DFT results

MnNb2Zr in P4/mmm, uniaxially strained by +4.5% along [110], zero transverse strain / WC / near-Fermi-level density of states (DOS, window half-width ≈ 0.2 eV) 1.016 states/eV per atom / average band velocity magnitude at E_F 3.388 10⁵ m/s
Ir7Zr in Fm-3m, uniaxially strained by +2% along [110] / LDA / near-Fermi-level density of states (DOS, window half-width ≈ 0.2 eV) 0.770 states/eV per atom
Nb5C4N in R-3m / r2SCAN / near-Fermi-level density of states (DOS, window half-width ≈ 0.2 eV) 0.372 states/eV per atom
Hf2Nb2B3 in C2/m / optB88-vdW / near-Fermi-level density of states (DOS, window half-width ≈ 0.2 eV) 0.499 states/eV per atom